{"formula": "Co2Hf3Si3", "sg": "Cmcm", "xc": "SevenNet-0 (machine-learned potential)", "V/N [Å³/atom]": 15}
{"formula": "TaNbSi", "sg": "Fmmm", "case": "(110) surface, 6.6 Å film", "xc": "GGA-PBEsol", "specific surface energy [J/m2]": 2.7}
{"formula": "HfCa6Se8", "sg": "Fm-3m", "xc": "HSE", "m_h* (harmonic average over directions) [m₀]": 0.515}
{"formula": "Cu2AuPd2", "case": "(001)-cut slab, approximately 9 Å in thickness, {110}-oriented in the parent tetragonal frame, nickel in place of the outermost palladium", "xc": "HSEsol", "electronic DOS in a window of about ±0.2 eV centered on the Fermi energy [states/eV per atom]": 0.307, "near-E_F spin polarization [%]": -6.89, "highest spin magnetic moment among all atomic sites [μ_B]": 1.004}
{"formula": "YZrZn", "sg": "Cmcm", "case": "Sc substituting for Zr, 1 in 12", "xc": "PET-OMat-S (machine-learned potential)", "substitution energy E_sub [eV]": -0.2}
{"formula": "Sn4AuPd2", "sg": "C2/m", "case": "(110) face, film thickness 3.7 Å", "xc": "PET-OMat-S (machine-learned potential)", "specific surface energy [J/m2]": 0.6}
{"formula": "defect chalcopyrite manganese gallium selenide", "case": "Cr_Mn, 1 out of 5", "xc": "PBEsol+DMFT", "maximum PM-phase persistent d-shell moment [μ_B]": 4.798, "largest instantaneous d-shell magnetic moment [μ_B]": 4.820}
{"formula": "Al3Pd7", "sg": "C2/m", "case": "(110) face, film thickness 3.9 Å", "xc": "r²SCAN+D3(BJ)", "remark": "doubtful", "electronic DOS in a window of about ±0.2 eV centered on the Fermi energy [states/eV per atom]": 0.360}
{"formula": "Sn3Rh4Sr2Sb", "sg": "C222", "xc": "GGA-PBEsol", "electronic DOS in a window of about ±0.4 eV centered on the Fermi energy [states/eV per atom]": 0.560}
{"formula": "Ni3La4Sb8", "sg": "Fmm2", "case": "V_Sb[0] (site 2 of 3), 30 atoms/cell", "xc": "r²SCAN+rVV10", "electronic DOS in a window of about ±0.4 eV centered on the Fermi energy [states/eV per atom]": 0.514}
{"formula": "TiSiGe", "sg": "Pm", "xc": "r²SCAN", "crystal density [g/cm^3]": 5.438, "average distance from each atom to its closest neighbor [angstrom]": 2.542, "average distance between Si and its 8 nearest neighbours [angstrom]": 2.644, "average distance between Ge and its 8 nearest neighbours [angstrom]": 2.641}
{"formula": "Cd3HgS2Te2", "sg": "Amm2", "case": "Ag substituting for Cd (site 1 of 2), 1 in 12", "xc": "AK13", "theoretical largest energy gap near the Fermi level [eV]": 1.172, "theoretical E_LUMO − E_HOMO [eV]": 0.000}
{"formula": "Nb7TaAs2P6", "sg": "Cm", "case": "V_As[0] (next to 6 Nb), 32-atom cell, chemical potentials of the pure elements", "xc": "HSE", "remark": "doubtful: it includes the strain energy of another functional's geometry", "formation energy E_f [eV]": 4.2}
{"formula": "NdCeMg4Si4", "sg": "I4/mmm", "xc": "GGA-PBEsol", "crystal density [g/cm^3]": 4.047, "average distance from each atom to its closest neighbor [angstrom]": 2.637, "a [angstrom]": 5.920, "lattice constant c [angstrom]": 11.57, "average distance between Ce and its 16 nearest neighbours [angstrom]": 3.370, "average distance between Nd and its 16 nearest neighbours [angstrom]": 3.370}
{"formula": "SnGe4C", "sg": "I-4m2", "case": "(100) face, 3.8-Å-thick slab passivated with hydrogen", "xc": "PBEsol+D3(BJ)", "remark": "doubtful: the gap is so narrow that the bands may be crossed or inverted", "theoretical band-gap energy [eV]": 0.1}
{"formula": "SnS2 (tin(IV) sulfide)", "sg": "R-3m", "case": "Ca_Sn (site 2 of 2), 1 out of 12", "xc": "MS0", "remark": "doubtful: it includes the strain energy of another functional's geometry", "substitution energy E_sub [eV]": -0.1}
{"formula": "SrCaPtAl", "sg": "R3m", "xc": "DFT-LDA", "electronic DOS in a window of about ±0.4 eV centered on the Fermi energy [states/eV per atom]": 0.769}
{"formula": "FeLiCs2Cl6", "sg": "Fm-3m", "case": "(110) face, film thickness 14.1 Å", "xc": "GGA-PBEsol", "remark": "not the ground state", "magnetic moment per atom [Bohr magnetons per atom]": 0.5}
{"formula": "AuCo4Zr", "sg": "F-43m", "case": "Co_Au[0], 24-atom cell, chemical potentials of the pure elements", "xc": "AM05", "remark": "doubtful: it includes the strain energy of another functional's geometry", "formation energy E_f [eV]": 1.0}
{"formula": "Co2Nb", "sg": "Fd-3m", "case": "Fe_Nb, 1 out of 8", "xc": "GGA-PBEsol", "remark": "doubtful", "cell spin magnetic moment [μ_B]": 7.748}
{"formula": "Al2CuRh3", "sg": "P4/mmm", "case": "V_Rh[0] (14-fold site), 24-atom cell, chemical potentials of the pure elements", "xc": "PET-MAD-S 1.6 (machine-learned potential)", "formation energy E_f [eV]": 2.1}
{"formula": "DyCuAl", "sg": "P-62m", "xc": "PBEsol+SOC", "electronic DOS in a window of about ±0.2 eV centered on the Fermi energy [states/eV per atom]": 2.716, "highest spin magnetic moment among all atomic sites [μ_B]": 4.590, "max. abs. orbital moment on a single atom [μ_B]": 2.910}
{"formula": "ZrHf4S2Se8", "sg": "P3m1", "case": "Lu_Hf (site 4 of 4), 1 out of 12", "xc": "rVV10", "theoretical E_LUMO − E_HOMO [eV]": 0.000}
{"formula": "CuPdSrGe2", "sg": "I-4m2", "case": "(100) face, film thickness 6.5 Å", "xc": "BEEF-vdW", "workfunction [eV]": 3.9}
{"formula": "GaTi2N", "sg": "R3m", "case": "(11-20) face, film thickness 4.4 Å", "xc": "HSE", "remark": "doubtful: it includes the strain energy of another functional's geometry", "specific surface energy [J/m2]": 2.2}
{"formula": "La3YSb3Bi", "sg": "Immm", "xc": "GGA-PBEsol", "alloy formation enthalpy from the I4/mmm parent compounds La4Sb3Bi and Y4Sb3Bi [meV atom⁻¹]": 16.49}
{"formula": "Hf4Fe", "sg": "I4/m", "case": "(100) surface, 7.7 Å film", "xc": "MGGAC", "magnetic moment per atom [Bohr magnetons per atom]": 0.2}
{"formula": "L21 AlNi2Ta", "case": "(110) face, film thickness 8.4 Å", "xc": "r²SCAN", "electronic DOS in a window of about ±0.2 eV centered on the Fermi energy [states/eV per atom]": 0.682}
{"formula": "ZrSrPI", "sg": "R3m", "case": "(11-20) face, film thickness 8.1 Å", "xc": "HSE12s", "theoretical band-gap energy [eV]": 0.2}
{"formula": "Mn2CrSi", "sg": "Fm-3m", "case": "Co_Mn, 1 out of 16", "xc": "HSE", "electronic DOS in a window of about ±0.4 eV centered on the Fermi energy [states/eV per atom]": 0.283}
{"formula": "GaGeSb", "sg": "R-3m", "xc": "GGA-PBEsol", "B_0 [GPa]": 55}
{"formula": "Co6TaTi5", "case": "(010)-cut slab, ~12 Å slab cut parallel to {110} of the cubic parent structure, with Ir occupying the outermost Co sites", "xc": "GGA-PBEsol", "workfunction [eV]": 4.4}